Formula & Space group & System & Theory & Remark & DOS within ~0.4 eV of E_F [states/eV per atom] \\
\hline
B11 TiAu & P4/nmm & Zr substituting for Au, 25% Zr & PBEsol & - & 1.129 \\
Zn₄Cu₄Au & I4/mmm & Ag dopant on a Zn site, 1-in-12 replacement & PBEsol & doubtful & 0.301 \\
PdCr₃N & Pm3̄m & O dopant on a N site, 25% O-doped & PBEsol & not the ground state; doubtful & 1.269 \\
Ti6AuAs2 & P31m & - & rev-vdW-DF2 & - & 0.813 \\